With WC, we obtain for Ti6CBi2 (I4/mmm) (remark: doubtful: the average over energy may be far from the value at the Fermi level itself, and can even change the other way) a density of states N(E) averaged over approximately EF ± 0.2 eV of 1.026 states/eV per atom.
With DFT (PBEsol), we obtain for Sr2Fe2OSe2F2 (No. 139) a density of states N(E) averaged over approximately EF ± 0.2 eV of 0.490 states/eV per atom, a spin polarization near the Fermi level of -30.63 % and a highest spin moment of any atom of 3.197 μ_B.
Calculations on a B-on-Si substitution in Zn3Si3WO12 (No. 146) (sublattice concentration 1/6) with r2SCAN+rVV10 yield a net spin magnetic moment per cell of 1 μ_B and a highest spin moment of any atom of 0.528 μ_B.
With r2SCAN+D3(BJ)-ATM, we obtain for a neutral Ga-on-Cu antisite in Au4CuGa2 (No. 55) (supercell size: 28 atoms, reference: pure elements) a formation energy E_f of -0.1 eV.
Calculations on Cu2HfSe3 (No. 12) with DFT (PBEsol) yield a direction-averaged hole mass mh (harmonic mean) of 0.370 m_0, a G_VRH of 26.28 GPa, a Hill-averaged Young's modulus of 68.20 GPa, a Hill-averaged Poisson ratio of 0.298 and a longitudinal acoustic velocity (polycrystalline average) of 3.492 km s⁻¹.
Calculations on MnNi2Ga3 (No. 123) with PET-OMat-S (machine-learned potential) yield a softest optical mode frequency at q = 0 (negative if unstable) of 93.49 1/cm.
With HSE06 hybrid DFT, we obtain for a neutral Ir interstitial in CaTi2Ir3 (P4/mmm) (54-atom cell, from the pure elements) (remark: doubtful: it includes the strain energy of another functional's geometry) a formation energy E_f of 3.4 eV.
Calculations on corundum-type Ti2O3 (No. 167) with N12-SX yield a density of states N(E) averaged over approximately EF ± 0.4 eV of 0.106 states/eV per atom.